DFT results

A neutral missing Cd atom (site 1 of 4) in Cd7S5Se2 (I-4m2, #119) (28-atom supercell) was studied in GAM, where its total spin magnetic moment of the cell equals 1.96 μ_B and its largest local spin magnetic moment μ_spin equals 0.266 μ_B.